Q: What does PET-OMat-S (machine-learned potential) give for SrCo$_{2}$B$_{2}$N (space group I4/mmm) (pressure: 5 GPa)?
A: The wavenumber of the lowest-lying optical phonon at the Brillouin zone centre (negative if imaginary) is 156.3 cm⁻¹.

Task: estimate the WC result for Mg$_{3}$HgO$_{4}$ (space group P3m1) (remark: doubtful: the gap is so narrow that the bands may be inverted).
Answer: electron band mass 0.20 mₑ

Q: What does GGA-PBEsol give for Y$_{2}$Zn$_{2}$Te (space group P-6m2) (remark: without LO-TO splitting)?
A: The highest phonon wavenumber at q = 0 (without LO–TO splitting) is 222 cm⁻¹.

Task: estimate the HSE12s result for CaMgZn (space group I4mm) (constrained to the CaMgCu lattice).
Answer: theoretical energy gap 0.00 eV